a shorted capacitor of polar (Pca21) Hf0.5Zr0.5O2 (001) between Hf-ended HfN(111) electrodes, 8 cation planes thick, ordered alloy, rock-salt HfN strained to fit the film, abrupt single-domain model, polarization counted from cubic fluorite by TASK on r2SCAN+rVV10 geometries (remark: the same calculation in HSE06 missed its lab check; the electrode is strained by up to 5.3%; the film became distorted at an interface) => electron barrier (interface that the polarization points away from) 1.04 eV, electron barrier (interface that the polarization points toward) 0.65 eV, hole barrier (interface that the polarization points away from) 4.27 eV, hole barrier (interface that the polarization points toward) 4.66 eV
polar orthorhombic (Pca21) HfO2 with B on 6.25% of the cation sites and compensating vacancies on 1.56% of the O sites, stress-free, one quasi-random Hf30B2O63 cell, lowest unconstrained path found for polarization reversal in 32 formula units by DFT (PBEsol) (remark: not checked against measurements) => switching barrier 63.9 meV per formula unit
wurtzite AlN, (0001) film at -3% biaxial strain by HSE06 on r2SCAN+rVV10 geometries (remark: this method missed its lab check) => calculated band gap 6.08 eV
shorted metal-ferroelectric-metal structure of Pca2_1 Hf₀.₅Zr₀.₅O₂(001) with N-terminated MoN(0001) as top and bottom electrodes, monodomain ordered-alloy ferroelectric 8 cation layers thick, NiAs-type MoN constrained to its in-plane lattice, abrupt interfaces, polarization with respect to Fm-3m fluorite by r2SCAN+rVV10 (remark: the same calculation in HSE06 missed its lab check; the electrode is strained by up to 8.1%; an electrode reconstructed) => electron barrier (interface that the polarization points away from) 2.63 eV, electron barrier (interface that the polarization points toward) 2.98 eV, hole barrier (interface that the polarization points away from) 2.00 eV, hole barrier (interface that the polarization points toward) 1.65 eV
first intermediate in the aqueous cleavage of the Si-N bond of SiH-NH at a corner of the cage Si4(NH)6, whose other corners bear H (a cluster model of silicon nitride) by acid hydrolysis with H3O⁺, 3 further explicit waters, etchant at 1 mol/L, associative path; at this point: adduct by ωB97M-V/SMD//B3LYP-D4 => Si-N Wiberg bond order (bond to the leaving group) 0.74, intrinsic atomic orbital charge on the central Si 1.46 e, intrinsic atomic orbital charge on the leaving N -1.17 e, Si-O Wiberg bond order (new bond) 0.41
am-SiO₂ with a surface OH concentration of 4.1 per nm², C atom (in C12H31MoN4; bonded to 3 H and N; one of 4 alike) of reacted Mo(NtBu)2(NMe2)2 (turned into C12H31MoN4 (with H from the slab, on O)), at a coverage of 0.34/nm² by PBEsol ΔSCF on r2SCAN+rVV10 geometries (remark: not checked against measurements; one small patch, and a learned potential made the glass; the surface is metastable, as it has a lower form; other products may be lower) => core-level C 1s binding-energy shift (relative to C bonded to 3 H and N in gaseous Mo(NtBu)2(NMe2)2) -0.05 eV
Te-substituted 4H-SiC (P63mc, dopant concentration 7.6×10²⁰ cm⁻³, 1.56% of Si positions), neutral dopant in a periodic supercell, hexagonal site with 4 C neighbors, undoped r2SCAN lattice parameters, 3m site symmetry, without SOC by HSE06 on r2SCAN geometries (remark: not checked against measurements; another form is close in energy, and other methods may prefer it) => shift of the valence band edge on doping (aligned at the host's cores) -0.030 eV, spectral weight kept by the valence band edge 99 %, share of the valence band edge on Te 0.6 %, shift of the conduction band edge on doping (aligned at the host's cores) -0.020 eV, spectral weight kept by the conduction band edge 84 %, share of the conduction band edge on Te 3.4 %
In-Ga-Zn oxide (amorphous, 3:1:1 metal atomic ratio), O atom (bonded to 3 In; 3.54 Å from the defect) at an O vacancy (charge 0; the missing O was bonded to 3 In and 1 Ga; nearest metals Ga at 1.6 Å, In at 1.8 Å, In at 2.4 Å, In at 2.7 Å and In at 3.4 Å) by HSE06 on r2SCAN geometries (remark: such values missed their lab check; a learned potential made the glass) => quadrupole coupling C_Q of ¹⁷O 4.78 MHz
NbAl3 (space group I4/mmm), interstitial H, under 1 bar of H2, if no compound forms by r2SCAN+rVV10 on rescaled r2SCAN geometries (remark: not checked against measurements) => log10 of the solubility in H atoms per host atom (100 °C) -9.7, log10 of the solubility in H atoms per host atom (400 °C) -7.0, log10 of the solubility in H atoms per host atom (800 °C) -5.7
asymmetric 61.9° grain boundary (1 -5 5)/(-7 -1 1) (Σ17) in CsCl-type ScAl by r2SCAN + Landauer transport (remark: this method missed its lab check on pure metals' clean boundaries; a lower structure may exist; may depend on the cell's size; may not be converged) => specific resistance 3.78 fΩ m², mean electron reflection probability (incident from the (1 -5 5) grain) 59.3 %, mean electron reflection probability (incident from the (-7 -1 1) grain) 58.7 %, Landauer conductance per area 0.1561 ×10¹⁵ S/m²
Mo(110)/amorphous SiO₂/Mo(110) with an excess of 1.8 O atoms nm⁻², O atom (bonded to 1 Si at 1.60 Å and 1 Mo at 1.95 Å with an angle of 151°; 2.0 Å into the amorphous SiO2 from the electrode's outer plane) in a stack by PBEsol ΔSCF on r2SCAN geometries (remark: atoms' shifts narrowly missed their lab check; one small model of the interface; the stack has a lower, rebuilt form; the oxide's binding energies are probably too high) => core-level O 1s binding energy (from the Fermi level, calibrated to one measured line) 530.60 eV
[In(H₂O)₆]3+ + C₃H₅O₃- = [In(C₃H₅O₃)(H₂O)₄]2+ + 2 H₂O (aqueous), ligand, in any protonation state: L-lactate by r2SCAN-D4/SMD//B3LYP-D4 with 12 explicit outer waters (remark: the same calculation in ωB97M-V/SMD missed its lab check; the method's mean absolute error on like measurements is 1.9 log units) => log10 of the binding constant at 25 °C 4.8
gaseous FeCp(CO)⁺, quintet, cation of: carbonyl(cyclopentadienyl)iron by ωB97M-V//ωB97X-D3(BJ) (remark: a ground state's spin is unsure) => electronic energy of the triplet relative to the quintet 0.21 eV
gaseous Al(CH3CH(CH3)O)(N(CH3)2)2, 10 Pa in N₂ diluent (100 Pa) by unimolecular rate theory on ωB97M(2)//PBE0-D3(BJ) (remark: the same calculation in ωB97M-V missed its lab check on main-group rates) => log10 of the total one-step unimolecular decomposition rate in s⁻¹ (100 °C) -8.8, log10 of the total one-step unimolecular decomposition rate in s⁻¹ (200 °C) -4.1, log10 of the total one-step unimolecular decomposition rate in s⁻¹ (300 °C) -1.0, log10 of the total one-step unimolecular decomposition rate in s⁻¹ (400 °C) 1.2, temperature at which the total one-step unimolecular decomposition rate reaches 0.01 s⁻¹ 265 °C
Cd-doped polar orthorhombic ZrO₂ (Pca2₁) with Cd on 3.12% of cation sites and charge-compensating vacancies on 1.56% of O sites, at zero stress, one Zr₃₁CdO₆₃ SQS realization, spatially uniform switching, roles of polar and spacer layers exchanged by DFT (PBEsol) (remark: not checked against measurements) => switching barrier 41.5 meV per formula unit, energy of the reversed state relative to the start, with the dopants left in place 16.5 meV per formula unit, spontaneous polarization (half the charge switched along c) 50.7 μC/cm²
freestanding Al₂O₃ thin film with (100) surfaces and 6 cation layers derived from the bulk θ structure (C2/m), indexed on a 11.8 × 2.9 × 5.6 Å cell, 2×1 cell, with 1 × (O added as a peroxide) on each face per 33 Å² cell by PBEsol on r2SCAN+rVV10 geometries (remark: not checked against measurements) => surface energy (mean of both faces, relative to the crystal and free O2 at 0 K) 1.18 J/m2, energy relative to the bulk α (corundum, R-3c) phase and free O2 at 0 K 294.6 meV per cation, energy of the crystal that it was cut from relative to the bulk α (corundum, R-3c) phase 94.7 meV per cation, energy change from the bare film (per O added as a peroxide, taking up O2, negative if favorable) 0.913 eV, magnitude of the difference between its faces' vacuum levels 0.00 eV
reaction Mo(N(CH3)2)4* → Mo(N(CH3)2)3* + N(CH3)2* on Si-terminated hexagonal MoSi2(10-11) by harmonic transition-state theory on RPBE//rev-vdW-DF2 (remark: the saddle has no imaginary mode on a rigid slab; further bonds break past the saddle; the reactant is unbound in this method, so this means little) => log10 of the forward rate constant in s⁻¹ (200 °C) 12.9, log10 of the forward rate constant in s⁻¹ (300 °C) 12.9, log10 of the forward rate constant in s⁻¹ (400 °C) 12.9
otherwise H-terminated Si(001)-2×1, band of the symmetric As-H stretch of AsH2 bonded to Ge (one mode per cell) at the reacting site after the step AsH3(g) → AsH2* + H* (at the two atoms of one dimer (bare Ge and bare Ge)), cell covering 2.4 square nanometres by DFT (PBEsol) (remark: the product may have lower forms) => mean length of the stretching bonds 1.535 Å
solid Zr(acac)3(OiPr), molecular crystal, space group Pna21, 4 formula units per primitive cell by PBE0-D4//rev-vdW-DF2 (remark: the same calculation in rev-vdW-DF2 missed its lab check on differences between like compounds) => static sublimation energy (no vibrations) 129.3 kJ/mol, sublimation enthalpy at 298 K (estimated as the static energy minus 2RT) 124.3 kJ/mol, D4 dispersion part of the static sublimation energy 148.8 kJ/mol
VSi₂ (space group P6₂22, hexagonal), off-center O on the Si site by PBEsol + defect scattering theory (remark: not checked against measurements; only the initial slope, as a whole at.% may add far less) => residual resistivity in the dilute limit (averaged over directions) 59.8 μΩ cm per at.%
gas-phase dissociative ionization e⁻ + IrCp(SMe2) → Ir(SMe2)⁺ + Cp + 2 e⁻ by ωB97M-V//ωB97X-D3(BJ) (remark: not checked against measurements; a ground state's spin is unsure) => thermochemical threshold energy at 0 K 10.12 eV
Cu(111) (clean surface), (cyclopentadienyl)tris(dimethylamido)hafnium adsorbed on a full inhibitor layer of methanesulfonic acid (bound by MeSO3H → CH3SO3* + ½ H2; 5.4 per nm²), less one molecule per cell,, cell footprint 1.48 nm² by optB88-vdW//r2SCAN+rVV10 (remark: not checked against measurements; the reference layer relaxed to a lower form) => molecular adsorption energy (negative if bound) -1.06 eV
[Co(C₃H₆NO₃)(H₂O)₄]+ in water, octahedral, quartet, ligand bound by 1 amine N and 1 carboxyl O, protonated at alcohol O; ligand, in any protonation state: L-serinate by B3LYP-D4/C-PCM with 12 explicit outer waters => mean bond length from Co to the ligand's carboxyl O 2.116 Å, mean bond length from Co to the ligand's amine N 2.143 Å, mean bond length from Co to water 2.145 Å, number of hydrogen bonds donated to the outer waters 8, number of hydrogen bonds accepted from the outer waters 6
polar orthorhombic (Pca21) Hf0.5Zr0.5O2 with Ge on 6.25% of the cation sites, (111) film at -2% biaxial strain, one quasi-random Hf15Zr15Ge2O64 cell by r2SCAN meta-GGA (remark: not checked against measurements) => mean static permittivity (at fixed strain) 25.5, static permittivity normal to the film (at fixed strain) 28.2, mean optical permittivity 4.82, static permittivity along the long axis a (at fixed strain) 19.2, static permittivity along b (at fixed strain) 26.7, static permittivity along the polar axis c (at fixed strain) 30.6
gaseous Co(C2Me2)(CO), name: (2-butyne)(carbonyl)cobalt by ωB97M-V//ωB97X-D3(BJ) (remark: not checked against measurements; a ground state's spin is unsure) => adiabatic electron affinity 0.64 eV
β-Ga₂O₃ film (C2/m phase, (2̄01) orientation, free-standing, 6 cation layers), indexed on a 12.2 × 3.0 × 5.8 Å cell, 2×1 cell, with 1 × (O replaced by 2 F) on each face per 45 Å² cell by r2SCAN+rVV10 (remark: not checked against measurements) => mean bond length of F bound to 1 cation (at the surface) 1.74 Å, mean Bader charge of F bound to 1 cation (at the surface) -0.71 e, mean bond length of F bound to 3 cations (at the surface) 2.08 Å, mean Bader charge of F bound to 3 cations (at the surface) -0.77 e, mean bond length of O bound to 3 cations (at the surface) 1.88 Å, mean Bader charge of O bound to 3 cations (at the surface) -1.27 e
O interstitial in an amorphous In-Ga mixed oxide (In:Ga = 1:1 by moles of metal), at a site where it rests at charge 0 as a peroxide ion, with O bonded to Ga at 1.97 Å, In at 2.23 Å, In at 2.53 Å, and O bonded to Ga at 1.85 Å, In at 2.34 Å by r2SCAN meta-GGA (remark: a learned potential made the glass; not checked against measurements, and a related check on crystals missed; a single hole may be bound too weakly; one site in one model) => effective correlation energy U -0.65 eV
freestanding (101)-oriented ZrO₂ thin film 8 cation layers thick, cut from the ferroelectric orthorhombic Pca2_1 phase, biaxially strained by +1.5%, bare surfaces, polar axis [001] by one-shot HSE06 on r2SCAN+rVV10 orbitals and geometries (remark: not checked against measurements; it may have no barrier to the lower form; only metastable; the k-mesh can miss a band edge) => ionisation energy (polarization's positive face) 6.14 eV, ionisation energy (polarization's negative face) 7.40 eV, electron affinity (polarization's positive face) 1.45 eV, electron affinity (polarization's negative face) 2.71 eV, calculated band gap (counting any surface states) 4.69 eV
uncovered Mo(110) vs. NH₂/NH-terminated amorphous Si₃N₄ (4.3 and 4.3 per nm² respectively), initial uptake of dicarbonyl(methylcyclopentadienyl)(nitrosyl)molybdenum after the inhibitor acetylacetone (enol) (100 Pa; a layer with a one-molecule gap in each cell wherever it stays), p_precursor = 10 Pa by transition-state theory on r2SCAN+rVV10 (no better than guessing on published processes) (remark: this method missed its lab check on sticking probabilities; first steps on ideal surfaces, not a film's selectivity; one patch of a glass that a learned potential made; the slab has a lower form; this approach missed its lab check on selectivity; uptake on Mo(110) may be too high) => log10 of the uptake rate on Mo(110) over that on Si3N4 (150 °C) 11.4, log10 of the uptake rate on Mo(110) over that on Si3N4 (250 °C) 10.3, log10 of the uptake rate on Mo(110) over that on Si3N4 (350 °C) 9.5
the second transition state in the aqueous cleavage of the Si-O bond of Si(OH)3-OSi(OH)3 (a cluster model of SiO2) by H3PO4 with H3O⁺, 3 further explicit waters, etchant at 1 mol/L, its parts already together, associative path; at this point: Si-O breaks and 2 H transfers by B3LYP-D4/C-PCM => Si-O distance (bond to the leaving group) 1.891 Å, magnitude of the imaginary frequency 534 cm-1
4H-SiC (space group P6₃mc, hexagonal), complex formed by silicon-site boron and a missing silicon atom, both defect sites at hexagonal (h) Si positions, net magnetization 3 μB in charge state -2 and 2 μB in charge state -3, with charge state -3 in a metastable structure by HSE06 + one-dimensional multiphonon theory (remark: the spin is unsure; the pair isn't bound at some charges; from an extrapolated curve; such values missed their lab check badly, and real capture can be far faster) => direct multiphonon capture cross-section at 300 K (electron capture at charge -2) 1.6e-19 cm², direct multiphonon capture cross-section at 150 K (electron capture at charge -2) 1.5e-20 cm², direct multiphonon capture cross-section at 450 K (electron capture at charge -2) 4.8e-19 cm², direct multiphonon capture coefficient at 300 K (electron capture at charge -2) 3.2e-12 cm³/s, activation energy of the capture cross-section near 300 K (electron capture at charge -2) 0.08 eV
an O vacancy with added N near the interface of amorphous SiO2 on amorphous InGaZnO4 (model 2), 0.5 Å into the amorphous InGaZnO4 from interface 1 by TASK (remark: one site in one model; one charge is only metastable; the glass itself may hold the carrier; includes a wider rearrangement of the stack; the same calculation in HSE06 missed its lab check) => transition level above valence band of amorphous InGaZnO4 (+3/+2) -0.40 eV, transition level above valence band of amorphous InGaZnO4 (+3/0) -0.16 eV, transition level above valence band of amorphous InGaZnO4 (+1/0) -0.63 eV